Computed values

We ran rev-vdW-DF2 on a (100)-cut slab of OZn (about 11 Å thick, with Cd for the outermost Zn) and found that its electron affinity χ is 5.1 eV.

When the (110) surface of 3C-SiC (F-43m) (10.9 Å film, hydrogen-capped) is calculated with PBE, the electron affinity χ is 3.3 eV.

When the AlBN2 (100) surface (Pmn21, orthorhombic) (12.7 Å film) is calculated with PBE, the electron affinity χ is 2.2 eV.

When the (111) surface of Cu2O (Pn-3m) (9.8 Å film) is calculated with PBEsol, the electron affinity χ is 4.3 eV. Measurements on Cu2O (cuprite, Pn-3m) find an electron affinity of 3.1 eV (300 K, approximate value).